DFT results

gaseous RhCp(chd)⁻, doublet, rearranged, anion of: (1,3-cyclohexadiene)(cyclopentadienyl)rhodium by ωB97X-D3(BJ) (remark: the ion is at best metastable) → Hirshfeld charge on Rh 0.22 e, Rh Hirshfeld spin population 0.78
gaseous Rh(NH2), name: amidorhodium by ωB97X-D3(BJ) → Hirshfeld charge on Rh 0.20 e, sum of Hirshfeld atomic charges in the amido ligand -0.20 e, Rh Hirshfeld spin population 1.72, Hirshfeld spin on NH2 0.28
gaseous RhO3⁺, triplet, cation of: rhodium trioxide by ωB97X-D3(BJ) (remark: a ground state's spin is unsure) → Hirshfeld charge on Rh 1.10 e, Hirshfeld (stockholder) charge of each O atom -0.03 e, Rh Hirshfeld spin population 0.95, lowest integrated spin density on a single O atom (Hirshfeld partitioning) -0.82, maximum Hirshfeld spin population on a single O atom 0.93
gaseous RhH(OAc)2⁺, doublet, cation of: bis(acetato)hydridorhodium by ωB97X-D3(BJ) → Hirshfeld charge on Rh 0.79 e, q_Hirshfeld(terminal H on central Rh) 0.09 e, Hirshfeld charge on each acetato ligand 0.06 e, Rh Hirshfeld spin population 0.84, Hirshfeld ρ_s of the terminal H at the central Rh -0.01, Hirshfeld spin population on each acetato ligand 0.09
gaseous RhMe, name: methylrhodium by ωB97X-D3(BJ) (remark: a ground state's spin is unsure) → Hirshfeld charge on Rh 0.23 e, Hirshfeld partial charge on the methyl (Me) ligand -0.23 e, Rh Hirshfeld spin population 1.93, CH3 spin population (Hirshfeld) 0.07
gaseous RhH(PF3)4⁺, doublet, cation of: hydridotetrakis(trifluorophosphine)rhodium by ωB97X-D3(BJ) → Hirshfeld charge on Rh 0.11 e, Hirshfeld charge on H -0.04 e, least positive Hirshfeld charge on one trifluorophosphine ligand 0.21 e, most positive Hirshfeld charge on one trifluorophosphine ligand 0.24 e, Rh Hirshfeld spin population 0.64, H Hirshfeld spin population 0.01
gaseous RhCp(NH3), name: ammine(cyclopentadienyl)rhodium by ωB97X-D3(BJ) → Hirshfeld charge on Rh 0.10 e, q_Hirshfeld(Cp) -0.31 e, Hirshfeld fragment charge of the coordinated ammonia molecule 0.20 e, Rh Hirshfeld spin population 1.59, Hirshfeld spin population ρ_s(Cp) 0.36, Hirshfeld spin population on the NH3 ligand 0.06
gaseous Rh(EtCp)(C2H4)2⁻, doublet, anion of: (ethylcyclopentadienyl)bis(ethylene)rhodium by ωB97X-D3(BJ) (remark: the ion is at best metastable) → Hirshfeld charge on Rh 0.33 e, net Hirshfeld charge on the ethylcyclopentadienyl (EtCp) ligand -0.60 e, Hirshfeld charge on each ethylene ligand -0.36 e, Rh Hirshfeld spin population 0.66, Hirshfeld spin population on the ethylcyclopentadienyl ligand 0.19, Hirshfeld spin population on each ethylene ligand 0.08
gaseous RhOI2⁺, triplet, rearranged, cation of: diiodooxorhodium by ωB97X-D3(BJ) → Hirshfeld charge on Rh 0.52 e, Hirshfeld charge on O -0.15 e, least positive Hirshfeld partial charge among the iodine atoms 0.29 e, maximum I partial atomic charge (Hirshfeld) 0.34 e, Rh Hirshfeld spin population 1.06, O Hirshfeld spin population 0.92
gaseous RhF(OH)⁺, triplet, cation of: fluoro(hydroxo)rhodium by ωB97X-D3(BJ) → Hirshfeld charge on Rh 1.09 e, Hirshfeld charge on F -0.15 e, sum of Hirshfeld atomic charges over the OH ligand 0.06 e, Rh Hirshfeld spin population 1.28, F Hirshfeld spin population 0.26, Hirshfeld spin population of the OH ligand 0.46
gaseous RhCp(CO)2⁻, doublet, anion of: dicarbonyl(cyclopentadienyl)rhodium by ωB97X-D3(BJ) → Hirshfeld charge on Rh 0.16 e, q_Hirshfeld(Cp) -0.58 e, Hirshfeld charge on each CO ligand -0.29 e, Rh Hirshfeld spin population 0.46, Hirshfeld spin population ρ_s(Cp) 0.21, Hirshfeld spin density on each carbonyl ligand 0.15
gaseous RhO(OH)2⁺, triplet, cation of: dihydroxooxorhodium by ωB97X-D3(BJ) (remark: a ground state's spin is unsure) → Hirshfeld charge on Rh 1.04 e, q_Hirshfeld(terminal O on central Rh) -0.06 e, charge on each hydroxyl ligand (Hirshfeld) 0.01 e, Rh Hirshfeld spin population 1.16, Hirshfeld ρ_s of the terminal O at the central Rh 0.79, Hirshfeld spin population ρ_s of each hydroxo group 0.03
gaseous Rh(SiH3)(CO)3⁺, doublet, cation of: tricarbonyl(silyl)rhodium by ωB97X-D3(BJ) → Hirshfeld charge on Rh 0.36 e, total charge of the silyl moiety in the Hirshfeld scheme 0.19 e, Hirshfeld charge on each CO ligand 0.15 e, Rh Hirshfeld spin population 0.73, integrated Hirshfeld spin density on the silyl group 0.06, lowest integrated Hirshfeld spin density on a single carbonyl ligand 0.06
gaseous Rh(PF3)2⁻, singlet, anion of: bis(trifluorophosphine)rhodium by ωB97X-D3(BJ) → Hirshfeld charge on Rh -0.20 e, Hirshfeld charge on each trifluorophosphine ligand -0.40 e
gaseous RhCp(thf), name: (cyclopentadienyl)(tetrahydrofuran)rhodium by ωB97X-D3(BJ) → Hirshfeld charge on Rh 0.14 e, q_Hirshfeld(Cp) -0.30 e, Hirshfeld charge on the tetrahydrofuran ligand 0.15 e, Rh Hirshfeld spin population 1.58, Hirshfeld spin population ρ_s(Cp) 0.36, Hirshfeld spin population on the tetrahydrofuran ligand 0.06
gaseous Rh(EtCp)(CO)2⁻, doublet, anion of: dicarbonyl(ethylcyclopentadienyl)rhodium by ωB97X-D3(BJ) → Hirshfeld charge on Rh 0.17 e, net Hirshfeld charge on the ethylcyclopentadienyl (EtCp) ligand -0.59 e, Hirshfeld charge on each CO ligand -0.29 e, Rh Hirshfeld spin population 0.45, Hirshfeld spin population on the ethylcyclopentadienyl ligand 0.22, Hirshfeld spin density on each carbonyl ligand 0.18
gaseous RhCp(SMe2)⁺, doublet, cation of: (cyclopentadienyl)(dimethyl sulfide)rhodium by ωB97X-D3(BJ) → Hirshfeld charge on Rh 0.38 e, q_Hirshfeld(Cp) 0.25 e, Hirshfeld charge on the dimethyl sulfide ligand 0.36 e, Rh Hirshfeld spin population 0.70, Hirshfeld spin population ρ_s(Cp) 0.26, Hirshfeld spin population on the dimethyl sulfide ligand 0.04
gaseous RhCl2(OH)⁻, doublet, anion of: dichloro(hydroxo)rhodium by ωB97X-D3(BJ) → Hirshfeld charge on Rh 0.22 e, least positive Hirshfeld partial charge among the chlorine atoms -0.47 e, maximum Cl partial atomic charge (Hirshfeld) -0.41 e, sum of Hirshfeld atomic charges over the OH ligand -0.34 e, Rh Hirshfeld spin population 0.83, lowest integrated spin density on a single Cl atom (Hirshfeld partitioning) -0.01
gaseous RhF(OH)⁻, triplet, anion of: fluoro(hydroxo)rhodium by ωB97X-D3(BJ) → Hirshfeld charge on Rh -0.10 e, Hirshfeld charge on F -0.47 e, sum of Hirshfeld atomic charges over the OH ligand -0.43 e, Rh Hirshfeld spin population 1.76, F Hirshfeld spin population 0.10, Hirshfeld spin population of the OH ligand 0.13
gaseous RhOBr2, name: dibromooxorhodium by ωB97X-D3(BJ) → Hirshfeld charge on Rh 0.49 e, Hirshfeld charge on O -0.19 e, Hirshfeld (stockholder) charge of each Br atom -0.15 e, Rh Hirshfeld spin population 0.55, O Hirshfeld spin population 0.43, Hirshfeld spin density on each bromine atom 0.01
gaseous RhCp(C2Me2)(CO)⁺, doublet, cation of: (2-butyne)(carbonyl)(cyclopentadienyl)rhodium by ωB97X-D3(BJ) → Hirshfeld charge on Rh 0.38 e, q_Hirshfeld(Cp) 0.27 e, Hirshfeld charge on the 2-butyne ligand 0.25 e, Hirshfeld charge of the carbonyl ligand 0.09 e, Rh Hirshfeld spin population 0.59, Hirshfeld spin population ρ_s(Cp) 0.28
gaseous Rh(OMe)3⁺, doublet, cation of: trimethoxorhodium by ωB97X-D3(BJ) → Hirshfeld charge on Rh 0.84 e, minimum Hirshfeld fragment charge q(OMe) of one methoxo ligand 0.05 e, maximum methoxo ligand charge (Hirshfeld) 0.06 e, Rh Hirshfeld spin population 0.76, minimum spin population on one MeO ligand (Hirshfeld) 0.07, highest Hirshfeld spin population on any one OMe ligand 0.10
gaseous Rh(PF3)3⁻, singlet, anion of: tris(trifluorophosphine)rhodium by ωB97X-D3(BJ) → Hirshfeld charge on Rh -0.15 e, Hirshfeld charge on each trifluorophosphine ligand -0.28 e
gaseous RhMeCl⁺, triplet, cation of: chloro(methyl)rhodium by ωB97X-D3(BJ) → Hirshfeld charge on Rh 0.80 e, Hirshfeld partial charge on the methyl (Me) ligand 0.19 e, Hirshfeld charge on Cl 0.01 e, Rh Hirshfeld spin population 1.67, CH3 spin population (Hirshfeld) -0.01, Cl Hirshfeld spin population 0.33
gaseous RhCp(CO)(NCMe)⁺, doublet, cation of: (acetonitrile)(carbonyl)(cyclopentadienyl)rhodium by ωB97X-D3(BJ) → Hirshfeld charge on Rh 0.39 e, q_Hirshfeld(Cp) 0.26 e, Hirshfeld charge of the carbonyl ligand 0.09 e, Hirshfeld charge on the acetonitrile ligand 0.26 e, Rh Hirshfeld spin population 0.60, Hirshfeld spin population ρ_s(Cp) 0.30
gaseous RhH(CO)3⁻, doublet, anion of: tricarbonylhydridorhodium by ωB97X-D3(BJ) → Hirshfeld charge on Rh 0.00 e, Hirshfeld charge on H -0.12 e, Hirshfeld charge on each CO ligand -0.29 e, Rh Hirshfeld spin population 0.47, H Hirshfeld spin population 0.10, Hirshfeld spin density on each carbonyl ligand 0.14
gaseous RhCp(chd)⁺, doublet, cation of: (1,3-cyclohexadiene)(cyclopentadienyl)rhodium by ωB97X-D3(BJ) → Hirshfeld charge on Rh 0.44 e, q_Hirshfeld(Cp) 0.22 e, Hirshfeld charge on the 1,3-cyclohexadiene ligand 0.34 e, Rh Hirshfeld spin population 0.49, Hirshfeld spin population ρ_s(Cp) 0.26, Hirshfeld spin population on the 1,3-cyclohexadiene ligand 0.25
gaseous RhO2⁺, singlet, cation of: rhodium dioxide by ωB97X-D3(BJ) → Hirshfeld charge on Rh 1.15 e, Hirshfeld (stockholder) charge of each O atom -0.07 e
gaseous Rh(NH2)(chd)⁻, doublet, anion of: amido(1,3-cyclohexadiene)rhodium by ωB97X-D3(BJ) → Hirshfeld charge on Rh 0.13 e, sum of Hirshfeld atomic charges in the amido ligand -0.42 e, Hirshfeld charge on the 1,3-cyclohexadiene ligand -0.71 e, Rh Hirshfeld spin population 0.78, Hirshfeld spin on NH2 0.05, Hirshfeld spin population on the 1,3-cyclohexadiene ligand 0.16
gaseous RhCp(CO)(py)⁺, doublet, cation of: carbonyl(cyclopentadienyl)(pyridine)rhodium by ωB97X-D3(BJ) → Hirshfeld charge on Rh 0.37 e, q_Hirshfeld(Cp) 0.22 e, Hirshfeld charge of the carbonyl ligand 0.07 e, Hirshfeld charge on the pyridine ligand 0.34 e, Rh Hirshfeld spin population 0.61, Hirshfeld spin population ρ_s(Cp) 0.30
gaseous RhMe3⁻, doublet, anion of: trimethylrhodium by ωB97X-D3(BJ) → Hirshfeld charge on Rh 0.12 e, least positive Hirshfeld charge on one methyl ligand -0.42 e, most positive Hirshfeld charge of an individual coordinated methyl group -0.29 e, Rh Hirshfeld spin population 0.83, minimum Hirshfeld spin population of an individual coordinated methyl group 0.00, highest Hirshfeld spin population on one methyl ligand 0.09
gaseous RhCp(N2), name: (cyclopentadienyl)(dinitrogen)rhodium by ωB97X-D3(BJ) (remark: a ground state's spin is unsure) → Hirshfeld charge on Rh 0.19 e, q_Hirshfeld(Cp) -0.18 e, Hirshfeld charge on the dinitrogen ligand -0.02 e, Rh Hirshfeld spin population 1.50, Hirshfeld spin population ρ_s(Cp) 0.40, Hirshfeld spin population on the dinitrogen ligand 0.11